Ca2MgTe3 [P-3m1] / SevenNet-0 (machine-learned potential) / bulk modulus B0: 42 GPa
Cd2 Ir3 Zr2 [R-3m, No. 166] / DFT-PBEsol / stiffness matrix element C33: 232.1 GPa / stiffness matrix element C44: 27.53 GPa / Poisson's ratio (Voigt–Reuss–Hill average): 0.368 / vL (polycrystal): 4.101 km s⁻¹ / polycrystalline shear wave velocity: 1.872 km s⁻¹ / θD from the mean sound velocity: 237.7 K